SrMg₂Sb₂ (P3̄m1, trigonal), antimony self-interstitial, at the chemical potential limit most favorable to the defect; r2SCAN+rVV10 with HSE06 band edges (remark: further charges may be stable); E_form at the VBM (q = -3) 7.43 eV
wurtzite gallium nitride, phosphorus atom occupying a gallium lattice site, at the chemical potential limit most favorable to the defect; r2SCAN with HSE06 band edges (remark: further charges may be stable); E_form at the VBM (q = +2) -2.53 eV; E_form at the VBM (q = +1) 0.56 eV; E_form at the VBM (q = 0) 3.73 eV